1. V_O in a-In-Ga-Zn-O (In:Ga:Zn = 1:3:2): HSE06 (relaxed in HSE06) (remark: a learned potential made the glass; not checked against measurements; the RPA puts such levels lower in energy) standard deviation over samples of the +2/0 occupancy level, each charge at its most stable site 0.21 eV
2. amorphous Si₃N₄ surface with 4.3 NH₂ nm⁻² and 4.3 NH nm⁻², reaction Mo(CO)6 → MoC6O6(NH2)* (in which the surface's Si-N bond parts, with what it took from the surface in brackets) at a full inhibitor layer of butanal (bound by butanal → C4H8O*; 0.9 per nm²), 1.16 nm² slab cell, gas phase at 10 Pa: transition-state theory on optB88-vdW//r²SCAN+rVV10 (remark: not checked against measurements; from a constrained structure, not a true saddle; its edge-sharing tetrahedra may be unusually reactive; one patch of a glass that a learned potential made; the product can fall back, so it assumes a further step that takes 1 s; the slab has a lower form; with estimated vibrations) log10(net TOF / s⁻¹) at 150 °C, without competing reactions -9.7, log10(net TOF / s⁻¹) at 250 °C, without competing reactions -8.3, log10(net TOF / s⁻¹) at 350 °C, without competing reactions -8.9
3. am-Al₂O₃ with a surface OH concentration of 7.2 per nm², Cl atom (bonded to Hf; accepting an H bond from O; Cl-Hf 2.47 Å; one of 2 alike) of intact adsorbed HfCl4, adsorbate coverage of 0.90 per nm²: r²SCAN ΔSCF on r²SCAN+rVV10 geometries (remark: not checked against measurements; one small patch, and a learned potential made the glass; the surface is metastable, as it has a lower form; a bond of the surface opens) Cl 2p3/2 CLS vs. Hf-bonded Cl in gas-phase HfCl₄ -3.24 eV, initial-state term of ΔEB(Cl 2p3/2) relative to Cl attached to Hf in HfCl₄ gas -2.30 eV, final-state relaxation contribution to the Cl 2p3/2 chemical shift from chlorine bonded to hafnium in the free HfCl₄ molecule -0.94 eV
4. amorphous In-Ga-Zn-O (In:Ga:Zn = 4:1:1), O atom (bonded to 2 In and 2 Ga; 3.51 Å from the defect) at interstitial H (charge +1; as a hydroxyl; nearest metals In at 2.7 Å, In at 2.7 Å, In at 2.8 Å, In at 3.0 Å and In at 3.1 Å): LAK on r²SCAN geometries (remark: such values missed their lab check; a learned potential made the glass; the structure isn't a minimum in HSE06; includes a lasting rearrangement of the glass) ¹⁷O quadrupole coupling C_Q (eQV_zz/h) -1.80 MHz